SnAu2Ba2As (P-6m2, #187) by r2SCAN → Bader volume averaged over Ba sites 27.9 Å3, Bader volume averaged over Au sites 30.8 Å3, Bader volume averaged over Sn sites 32.4 Å3, Bader volume averaged over As sites 29.4 Å3
Al3MnZr3Ge2 (P-62m, #189) by r2SCAN → Bader volume averaged over Zr sites 15.5 Å3, Bader volume averaged over Mn sites 24.3 Å3, Bader volume averaged over Al sites 10.4 Å3, Bader volume averaged over Ge sites 26.3 Å3
MoScC2 (R-3m, #166) by r2SCAN → Bader volume averaged over Sc sites 8.8 Å3, Bader volume averaged over Mo sites 11.2 Å3, Bader volume averaged over C sites 12.2 Å3
InZr4Ge7 (I-4m2, #119) by r2SCAN → Bader volume averaged over Zr sites 14.8 Å3, Bader volume averaged over In sites 19.9 Å3, Bader volume averaged over Ge sites 20.7 Å3
Mn2CoSiO4 (Cm, #8) by r2SCAN+U → Bader volume averaged over Co sites 15.5 Å3, Bader volume averaged over Mn sites 12.2 Å3, Bader volume averaged over Si sites 2.8 Å3, Bader volume averaged over O sites 13.8 Å3
Cu5La4As8 (Amm2, #38) by r2SCAN → Bader volume averaged over La sites 21.2 Å3, Bader volume averaged over Cu sites 13.4 Å3, Bader volume averaged over As sites 23.8 Å3
Al11PtCa (C2/m, #12) by r2SCAN → Bader volume averaged over Ca sites 14.0 Å3, Bader volume averaged over Pt sites 35.0 Å3, Bader volume averaged over Al sites 15.8 Å3
K4NaCuO2S (P4/mmm) by r2SCAN+rVV10 → Bader volume averaged over K sites 22.5 Å3, Bader volume averaged over Na sites 10.5 Å3, Bader volume averaged over Cu sites 28.8 Å3, Bader volume averaged over O sites 17.6 Å3, Bader volume averaged over S sites 46.7 Å3
Al3RhScY2Ge2 (Amm2, #38) by r2SCAN → Bader volume averaged over Y sites 15.4 Å3, Bader volume averaged over Sc sites 11.9 Å3, Bader volume averaged over Rh sites 33.0 Å3, Bader volume averaged over Al sites 11.3 Å3, Bader volume averaged over Ge sites 30.1 Å3
NiCuZn (I4mm) by r2SCAN → Bader volume averaged over Ni sites 11.7 Å3, Bader volume averaged over Cu sites 11.7 Å3, Bader volume averaged over Zn sites 11.4 Å3
CuPdSr2 (P21/m, #11) by r2SCAN → Bader volume averaged over Sr sites 22.3 Å3, Bader volume averaged over Pd sites 36.3 Å3, Bader volume averaged over Cu sites 30.0 Å3
Bi2Pd15Sr2 (R-3m, #166) by r2SCAN → Bader volume averaged over Sr sites 17.9 Å3, Bader volume averaged over Pd sites 18.0 Å3, Bader volume averaged over Bi sites 21.0 Å3